r2SCAN run on HoCr4Al8 (space group I4/mmm), (100) surface (remark: on the Al side of (100), next to Al and Cr) finished: H2 dissociated-state energy with the fragments next to each other (r2SCAN meta-GGA) = -1.18 eV
r2SCAN run on AcIr2Zn4 (space group P4_2/mnm, tetragonal), (100) face (remark: on (100), next to Ir) finished: H2 dissociated-state energy with the fragments next to each other (r2SCAN meta-GGA) = -0.81 eV
r2SCAN run on Cu2HgSnTeS3 (space group Cm, monoclinic), (010) face (remark: on (010), next to Cu, Hg and S) finished: H2 dissociated-state energy with the fragments next to each other (r2SCAN meta-GGA) = 0.16 eV
r2SCAN run on InTa2S4 (space group Imm2, orthorhombic), (010) face (remark: on (010), next to S) finished: H2 dissociated-state energy with the fragments next to each other (r2SCAN meta-GGA) = 2.38 eV